DFT results

At the PBE level, Zr4WC5 [R-3m] shows an electronic density of states near the Fermi level (within about 0.2 eV) of 0.235 states/eV per atom.
At the PBE level, GeNbCSn [Pmm2] shows an electronic density of states near the Fermi level (within about 0.2 eV) of 0.591 states/eV per atom and a Fermi-surface average of v_F of 4.222 10⁵ m/s.
According to PBE, InCuPb2 [P4/mmm] has an electronic density of states near the Fermi level (within about 0.2 eV) of 0.415 states/eV per atom and a Fermi-surface average of v_F of 9.766 10⁵ m/s.
At the PBEsol level, HfNbSe2Te2 [P-6m2] (at 3 GPa) shows an electronic density of states near the Fermi level (within about 0.2 eV) of 0.725 states/eV per atom.
At the rev-vdW-DF2 level, alpha-Ti ((10-10) in-plane biaxial strain of -1.6%) shows an electronic density of states near the Fermi level (within about 0.2 eV) of 1.062 states/eV per atom and a Fermi-surface average of v_F of 2.614 10⁵ m/s.
At the PBEsol level, Al6Cu3Pt [Pm] (under uniaxial strain of +2% in the [001] direction) shows an electronic density of states near the Fermi level (within about 0.2 eV) of 0.272 states/eV per atom, an energy relative to the unstrained structure of 2.508 meV atom⁻¹ and a uniaxial stress σ (positive in tension) of 2.742 GPa.
Experiment gives TaC (Fm-3m) a shear modulus of 220 GPa (B1, 300 K), a Young's modulus of 560 GPa, a C11 of 595 GPa (B1, single crystal, ultrasonics) and a C12 of 150 GPa (B1, single crystal, neutron data). According to AM05, rock-salt TaC [Fm-3m] has an electronic density of states near the Fermi level (within about 0.2 eV) of 0.306 states/eV per atom, a Fermi-surface average of v_F of 9.859 10⁵ m/s, a polycrystalline shear modulus in the Voigt-Reuss-Hill approximation of 230.0 GPa, a Young's modulus E in the Hill approximation of 565.9 GPa, an elastic tensor component C11 of 784.5 GPa and an elastic tensor component C12 of 132.1 GPa.
According to PBE, W3Nb [Fm-3m] has an electronic density of states near the Fermi level (within about 0.2 eV) of 0.415 states/eV per atom, a Fermi-surface average of v_F of 7.594 10⁵ m/s, a polycrystalline shear modulus in the Voigt-Reuss-Hill approximation of 117.6 GPa, a Young's modulus E in the Hill approximation of 308.4 GPa, an elastic tensor component C11 of 463.8 GPa and an elastic tensor component C12 of 175.6 GPa.
According to PBEsol, SnZnNiCo [P4mm] ((001) in-plane biaxial strain of +2.4%) has an electronic density of states near the Fermi level (within about 0.2 eV) of 0.616 states/eV per atom, a spin polarization ratio near the Fermi energy of 4.62 % and a maximum atom-resolved spin moment of 0.625 μ_B.
According to r2SCAN+SOC, rutile WO2 [P42/mnm] ((110) in-plane biaxial strain of -1%) has an electronic density of states near the Fermi level (within about 0.2 eV) of 0.217 states/eV per atom.
According to PBEsol, NbHfCN [P4/mmm] has an electronic density of states near the Fermi level (within about 0.2 eV) of 0.349 states/eV per atom and a Fermi-surface average of v_F of 7.995 10⁵ m/s.
At the PBE level, A15 V3Si shows an electronic density of states near the Fermi level (within about 0.2 eV) of 1.519 states/eV per atom.
At the r2SCAN level, B8 AlAs shows an electronic density of states near the Fermi level (within about 0.2 eV) of 0.155 states/eV per atom and a Fermi-surface average of v_F of 7.037 10⁵ m/s.
At the rSCAN level, L10 ZnPt [P4/mmm] shows an electronic density of states near the Fermi level (within about 0.2 eV) of 0.216 states/eV per atom and a Fermi-surface average of v_F of 11.83 10⁵ m/s.
As measured, Pd (Fm-3m) has a shear modulus of 43 GPa (polycrystal, coarse-grained, fully dense), a Young's modulus of 117 GPa (cold worked), a C11 of 227.1 GPa (fcc, 298 K) and a C12 of 176.04 GPa (single crystal, 300 K). According to WC, Pd [Fm-3m] has an electronic density of states near the Fermi level (within about 0.2 eV) of 2.138 states/eV per atom, a Fermi-surface average of v_F of 2.885 10⁵ m/s, a polycrystalline shear modulus in the Voigt-Reuss-Hill approximation of 55.49 GPa, a Young's modulus E in the Hill approximation of 153.2 GPa, an elastic tensor component C11 of 253.1 GPa and an elastic tensor component C12 of 192.6 GPa.
According to PBEsol, WTiGe [P-62m] (at 12 GPa) has an electronic density of states near the Fermi level (within about 0.2 eV) of 0.857 states/eV per atom.
According to r2SCAN+D3(BJ), Sn [P63/mmc] has an electronic density of states near the Fermi level (within about 0.2 eV) of 0.020 states/eV per atom and an E − E(diamond structure) of 6.71 meV atom⁻¹.
In the lab, Au (Fm-3m) shows a shear modulus of 27 GPa (polycrystal, pure, annealed), a Young's modulus of 78 GPa (293 K), a C11 of 186 GPa (fcc, single crystal, 298 K) and a C12 of 162.98 GPa (single crystal, 296.5 K). At the LDA level, Au [Fm-3m] shows an electronic density of states near the Fermi level (within about 0.2 eV) of 0.281 states/eV per atom, a Fermi-surface average of v_F of 13.45 10⁵ m/s, a polycrystalline shear modulus in the Voigt-Reuss-Hill approximation of 25.06 GPa, a Young's modulus E in the Hill approximation of 72.08 GPa, an elastic tensor component C11 of 211.7 GPa and an elastic tensor component C12 of 184.0 GPa.
At the PBE level, NbN [Fm-3m] shows an electronic density of states near the Fermi level (within about 0.2 eV) of 0.455 states/eV per atom, a Fermi-surface average of v_F of 8.640 10⁵ m/s and a total energy with respect to the WC structure type of 174.7 meV atom⁻¹.
At the r2SCAN level, CoPdOSe [R3m] (in the PdCoOTe lattice) shows an electronic density of states near the Fermi level (within about 0.2 eV) of 0.654 states/eV per atom, a Fermi-surface average of v_F of 3.092 10⁵ m/s, a spin polarization ratio near the Fermi energy of -41.21 % and a maximum atom-resolved spin moment of 2.421 μ_B.
According to PBEsol, HfW2VN2 [P4mm] (at 6 GPa) has an electronic density of states near the Fermi level (within about 0.2 eV) of 0.405 states/eV per atom.
According to r2SCAN+SOC, ThSi2 [I41/amd] has an electronic density of states near the Fermi level (within about 0.2 eV) of 0.649 states/eV per atom.
According to PBEsol, a sheet of CrWSn2S8 (+4.5% equibiaxial in-plane strain) (remark: doubtful: the average over energy may be far from the value at the Fermi level itself, and can even change the other way) has an electronic density of states near the Fermi level (within about 0.2 eV) of 0.408 states/eV per atom.
At the PBE level, NiFe2CrTi4 [R3m] shows an electronic density of states near the Fermi level (within about 0.2 eV) of 0.721 states/eV per atom.
At the PBEsol level, AlRu5Ta2Ti2 [Amm2] (under uniaxial strain of +2% in the [001] direction) (remark: doubtful) shows an electronic density of states near the Fermi level (within about 0.2 eV) of 0.358 states/eV per atom.
According to r2SCAN, AuLuSSe [I41md] has an electronic density of states near the Fermi level (within about 0.2 eV) of 0.194 states/eV per atom.
At the LDA level, NiFeS4 [P2/m] (under uniaxial strain of -0.5% in the [100] direction) shows an electronic density of states near the Fermi level (within about 0.2 eV) of 0.562 states/eV per atom, an energy relative to the unstrained structure of 0.261 meV atom⁻¹ and a uniaxial stress σ (positive in tension) of -1.077 GPa.
At the rSCAN level, TiNi austenite shows an electronic density of states near the Fermi level (within about 0.2 eV) of 1.284 states/eV per atom and a Fermi-surface average of v_F of 3.548 10⁵ m/s.
At the r2SCAN+rVV10 level, IrNi3Ge2Si2 [Pm] (+2% biaxial strain in the (001) plane) shows an electronic density of states near the Fermi level (within about 0.2 eV) of 0.290 states/eV per atom.
At the PBE level, RuNi2Si6 [P-3m1] (+0.8% biaxial strain in the (0001) plane) shows an electronic density of states near the Fermi level (within about 0.2 eV) of 0.258 states/eV per atom.
At the rev-vdW-DF2 level, Sn2VS6 [P-3m1] (at 3 GPa) shows an electronic density of states near the Fermi level (within about 0.2 eV) of 0.300 states/eV per atom, a spin polarization ratio near the Fermi energy of 78.19 % and a maximum atom-resolved spin moment of 1.158 μ_B.
At the r2SCAN level, Heusler InCu2Lu (at 15 GPa) shows an electronic density of states near the Fermi level (within about 0.2 eV) of 0.283 states/eV per atom and a Fermi-surface average of v_F of 7.377 10⁵ m/s.